DFT results

We ran r²SCAN on Al2SrGeO6 (P21/c, #14) and found that its bulk modulus K is 141 GPa.
When Ni3MnZr2Sb3 (Imm2, #44) is calculated with r²SCAN, the bulk modulus K is 124 GPa.